- HfIr2Zn (Fm-3m), Ga substituting for Zn, 1 in 8: r2SCAN meta-GGA lattice constant a 6.273 Å, mean distance from the doped site to its 8 nearest neighbours 2.704 Å, change in volume per atom 0.163 %
- Ge2Sb2SeTe4 (Cm), (010) slab, film thickness 8.9 Å: r2SCAN meta-GGA ionization potential 4.8 eV